Calculated properties

[r2SCAN+rVV10] adsorbate-free Rh(111), Cl atom (bonded to W; one of 2 alike) of intact adsorbed WCl6, surface concentration Γ = 1.01 nm⁻² (remark: at best metastable, as a reacted form is lower): d(Cl–W) = 2.34 Å, height relative to the topmost heavy atom of the surface before adsorption = 4.6 Å
[r2SCAN+rVV10] clean NiSi(010) surface (indexed in Pnma with b as the shortest axis), Cl atom (bonded to W, and to Si of the surface; one of 2 alike) of intact adsorbed WCl5, surface concentration Γ = 0.89 nm⁻² (remark: the thin slab distorts; the surface is metastable, as it has a lower form; at best metastable, as a reacted form is lower): d(Cl–W) = 2.62 Å, chlorine–silicon bond distance to the surface = 2.22 Å, height relative to the topmost heavy atom of the surface before adsorption = 2.0 Å